La2AsTe [P4/mmm]; MS0; formation energy: -1.66 eV per atom
Y4AsP2Te [#65]; MACE-MPA-0 (machine-learned potential); formation energy: -1.56 eV per atom
Ga5BSb6 [#25]; PET-OMAD-S+D3(BJ) (machine-learned potential); formation energy: 0.05 eV per atom
Cs3Br2Cl [#63]; AM05 (remark: doubtful: it includes the strain energy of another functional's geometry); formation energy: -1.85 eV per atom